At the PBEsol level, cubic AlSb (+1% axial strain in the [110] direction) shows a frequency of the lowest Γ-point optical mode (negative values denote imaginary frequencies) of 308.7 cm^-1, an orientation-averaged phonon thermal conductivity at room temperature of 42.61 W/(m·K) and a mean phonon thermal conductivity κ<sub>ph</sub> at room temperature, excluding phonon-isotope scattering of 43.68 W/(m·K). When unstrained AlSb (cubic, F-43m) is measured, the thermal conductivity is 0.57 W/(cm K) (300 K).